Task: estimate the HSE06 result for rhombohedral BiO$_{6}$SbSr$_{2}$ (R$\bar{3}$, no. 148).
Answer: mass per unit volume 6.784 g/cc, mean NN distance 2.127 Å, lattice parameter along the a axis 5.988 Å, unit cell dimension c 14.24 Å, avg. distance from Bi to its 6 NNs 2.327 Å and avg. distance from Sb to its 6 NNs 1.992 Å